formula; case; method; remark; Gibbs energy rise at 25 °C (between the two points that set ωB97M-V's barrier) [kJ/mol]
Si nitride Si-N bond cleavage by F⁻ (Si(NH₂)F₂-NH₂ cluster, water as solvent); 3 further explicit waters, etchant at 1 mol/L, associative path; B3LYP-D4/C-PCM; "this method missed its lab check; ωB97M-V's Si-N barriers are far below those from measured etch rates"; 54.6
the aqueous cleavage of the In-As bond of In(OH)2(H2O)-AsH2 (a cluster model of InAs) by HCl; 3 further explicit waters, etchant at 1 mol/L, its parts already together, a path on which the metal first binds the new group; B3LYP-D4/C-PCM; "this method missed its lab check; the metal has fewer neighbors than in many solids, so may react far more easily than its film; the metal may hold too few waters; ωB97M-V's barriers on metals are below measured ones"; 99.1
aqueous-phase reaction of HF with SiH(NH₂)₂–NHSiH₃ (hydrogen-rich nitride or polysilazane cluster model) that breaks the Si–N bond; 3 further explicit waters, etchant at 1 mol/L, associative path; B3LYP-D4/C-PCM; "this method missed its lab check; probably overstates the barrier, as another protonated group would leave first; ωB97M-V's Si-N barriers are far below those from measured etch rates"; 59.8
aqueous oxidation of the Si-Si bond of SiH2(OH)-SiH2CH3 (a cluster model of carbon-doped silicon) by peracetic acid; 3 further explicit waters, etchant at 1 mol/L, multistep oxidation; B3LYP-D4/C-PCM; this method missed its lab check; 61.4
Si–Si bond rupture on H₂O attack in aqueous medium (silicon represented by the cluster Si(SiH₃)(OH)₂–SiH₃); 3 further explicit waters, in pure water, direct path with no adduct; B3LYP-D4/C-PCM; this method missed its lab check; 96.0
the aqueous cleavage of the Zr-N bond of Zr(OH)3-NHZr(OH)3 (a cluster model of the oxidised surface of a nitride of Zr) by OH⁻; 3 further explicit waters, etchant at 1 mol/L, hydrolysis; B3LYP-D4/C-PCM; "this method missed its lab check; rough, as its top isn't a saddle; the metal has fewer neighbors than in many solids, so may react far more easily than its film; the metal may hold too few waters; ωB97M-V's barriers on metals are below measured ones; forms with a further bridge, which can be much lower, were left out"; 38.8
NH₃-assisted hydrolysis of the Si–Si bond in the silicon cluster model SiH₂(SiH₃)-SiH₃ in aqueous solution; 3 further explicit waters, etchant at 1 mol/L, associative path; B3LYP-D4/C-PCM; this method missed its lab check; 103.7
aqueous cleavage of the Si-O bond of Si(CH=CH2)(OH)2-OSiH3 (a cluster model of a low-k film or a silane's monolayer) by OH⁻; 3 further explicit waters, etchant at 1 mol/L, associative path; B3LYP-D4/C-PCM; this method missed its lab check; 68.4
wet-etch step in which aqueous H₃O⁺ cleaves the Si-Si bond of the Si cluster model SiH₂(SiH₃)-SiH₃ by acid hydrolysis; 3 further explicit waters, etchant at 1 mol/L, direct path with no adduct; B3LYP-D4/C-PCM; "this method missed its lab check; probably too high, as the hydronium must stay beside the bond"; 190.9
aqueous cleavage of the Si-Ge bond of Si(OSiH3)3-GeH3 (a cluster model of SiGe under its native oxide) by water; 3 further explicit waters, in pure water, associative path; B3LYP-D4/C-PCM; "this method missed its lab check; ωB97M-V's barriers for Ge and SiGe are far above those from measured etch rates"; 107.2
aqueous oxidation of the Si-Si bond of Si(OH)3-SiH3 (a cluster model of silicon) by H2O2 with F⁻; 3 further explicit waters, etchant at 1 mol/L, its parts already together, multistep oxidation; B3LYP-D4/C-PCM; this method missed its lab check; 67.5
the aqueous cleavage of the Si-Ge bond of SiH2(OH)-Ge(SiH3)3 (a cluster model of SiGe) by OH⁻; 3 further explicit waters, etchant at 1 mol/L, direct path with no adduct; B3LYP-D4/C-PCM; "this method missed its lab check; ωB97M-V's barriers for Ge and SiGe are far above those from measured etch rates"; 72.6